First-principles data

According to optB88-vdW//rev-vdW-DF2, the reaction RhCp(CO)2* → Rh(cyclo[CCHCHCHCH])(CO)2* + H* on Rh(111) precovered with 1.3 (Cp) per nm² (1.57 nm² cell) (remark: the same calculation in rev-vdW-DF2 missed its lab check on clean surfaces' barriers; the barrier may be too high, as the path starts above the reactants' lowest state) has a saddle-point energy with respect to the gaseous reactant of -2.42 eV.
According to r2SCAN+rVV10, Ca/O co-doped AlN (8.33% Ca on metal sites, 8.33% O on anion sites) constrained to the flat-layered hexagonal geometry (stress-free, one quasi-random Al44Ca4N44O4 cell) (remark: not checked against measurements) has an energy relative to the wurtzite phase of 206.6 meV per formula unit.
At the RPBE on r2SCAN geometries level, Zr migration by the vacancy mechanism in ZrB2 (P6/mmm) (self-diffusion, rich limits set by the pure elements or spontaneous vacancies, ignoring other compounds) (remark: the same calculation in r2SCAN missed its lab check; may not be converged with the cell's size; diffusion in real samples may be far faster) shows a Zr-rich activation energy for diffusion via equilibrium vacancies of 10.94 eV and a B-rich activation energy for diffusion via equilibrium vacancies of 7.95 eV.
At the ωB97M-V//ωB97X-D3(BJ) level, the gas-phase dissociation ZrCl3(OSiH3)⁺ → ZrCl2(OSiH3) + Cl⁺ (remark: not checked against measurements) shows a D(0 K) of 7.07 eV.
According to r2SCAN + a Boltzmann size-effect model, SrAg$_2$Si$_2$ (I4/mmm) ((001) top surface, current in that plane and perpendicular to [100], single crystal with fully diffuse surfaces) (remark: not checked against measurements; its bulk resistivity comes from a calculation that missed its lab check) has an electrical resistivity as a 5 nm thin film at 295 K of 25.9 μΩ cm, an electrical resistivity as a 10 nm thin film at 295 K of 19.6 μΩ cm and an electrical resistivity as a 20 nm thin film at 295 K of 15.9 μΩ cm.
At the r2SCAN+rVV10 level, monoclinic (P21/c) ZrO2 with Al on 3.12% of the cation sites and F on 1.56% of the anion sites (stress-free, one quasi-random Zr31AlO63F cell) shows an effective coordination number of F of 3.0 and an average bond length of F of 2.247 Å.
According to r2SCAN, InAs (F-43m) with Mg replacing 3.7% of the In atoms (6.6×10²⁰ cm⁻³) (periodic array of neutral dopants, at the undoped r2SCAN+rVV10 lattice, no spin-orbit coupling) (remark: the same calculation in HSE06 missed its lab check) has a calculated band-gap change ΔE$_g$ for jellium hole doping of the pure host to the same carrier concentration of 0.012 eV, an increase in the absorption threshold energy on adding the same number of holes to the undoped host in jellium of 0.442 eV, a hole optical mass in the jellium-doped pure host at equal carrier density of 0.482 m_0 and an unscreened free-carrier plasma energy of the dopant-free host under p-type jellium doping to the same carrier concentration of 1.37 eV.
At the transition-state theory on rev-vdW-DF2//r2SCAN+rVV10 level, bis(cyclopentadienyl)ruthenium adsorbed on a full inhibitor layer of aniline (bound by aniline → C6H6N* + ½ H2; 4.5 per nm²) on bare (100) face of TiN (1.78 nm² cell, gas at 10 Pa) (remark: not checked against measurements; its electronic state is in doubt; with estimated vibrations) shows a log10 θ$_{eq}$ of the intact molecule at 250 °C, neglecting reactions of -8.6.